HSE06 on r2SCAN+rVV10 geometries gives wurtzite Al0.67Sc0.33N with Zn on 2.08% of the cation sites and Ti on 2.08% of the cation sites (stress-free, one quasi-random Al30Sc16TiZnN48 cell, lowest unconstrained path found for polarization reversal in 48 formula units) (remark: not checked against measurements) a ferroelectric switching barrier of 62.2 meV per formula unit.